Calculated properties

When Ti3S [Cmcm] is calculated with PET-OMAD-S (machine-learned potential), the formation enthalpy is -0.95 eV/atom.
We ran r²SCAN on ScTiCuAl3 [P3m1] (1 + 1 superlattice) and found that its formation enthalpy is -0.42 eV/atom.
We ran SevenNet-0 (machine-learned potential) on Nd2CdHg [P4/mmm] (1 + 1 superlattice) and found that its formation enthalpy is -0.41 eV/atom.
We ran PBEsol on LiCoIrSi [P3m1] (3 + 3 superlattice) and found that its formation enthalpy is -0.56 eV/atom.
When CoNi3Al2 [Cm] is calculated with OFR2 (remark: doubtful: it includes the strain energy of another functional's geometry), the formation enthalpy is -0.32 eV/atom.
When SrCaMg2Cu4 [P4/mmm] (2 + 2 superlattice) is calculated with SCAN+rVV10 (remark: doubtful: it includes the strain energy of another functional's geometry), the formation enthalpy is -0.02 eV/atom.
When TlRbLi2Se2 [P4mm] is calculated with r2SCAN-L (remark: doubtful: it includes the strain energy of another functional's geometry), the formation enthalpy is -1.12 eV/atom.
When HfTiNi3CuGa2 [P3m1] (1 + 1 superlattice) is calculated with PBEsol, the formation enthalpy is -0.52 eV/atom.
When MgAuB4 [P6/mmm] (1 + 1 superlattice) is calculated with PET-OMat-S (machine-learned potential), the formation enthalpy is 0.26 eV/atom.
We ran OFR2 on WPd2Cd [R-3m] (remark: doubtful: it includes the strain energy of another functional's geometry) and found that its formation enthalpy is -0.03 eV/atom.
When Fe4Co2SiGe [Pmn21] (2 + 2 superlattice) is calculated with PBEsol, the formation enthalpy is -0.31 eV/atom.
When CsRbAgCuTe2 [P3m1] (1 + 1 superlattice) is calculated with LDA (remark: doubtful: it includes the strain energy of another functional's geometry), the formation enthalpy is -0.53 eV/atom.